- Ca2Ga2O5 (space group No. 46), point defect Mn_Ca, 1 in 8: HSE06 substitution energy 2.9 eV
- RbTlCdSe2 (space group No. 12), point defect Cl_Se (3-fold site), 1 in 12: PET-OMat-S (machine-learned potential) substitution energy -0.9 eV
- Pd3In (space group Pm-3m), Au substituting for In, 1 in 8: BEEF-vdW (remark: doubtful: it includes the strain energy of another functional's geometry) substitution energy 1.5 eV
- Ag2GeSSe2 (space group No. 36), point defect Si_Ge, 1 in 6: HSE06 substitution energy -0.7 eV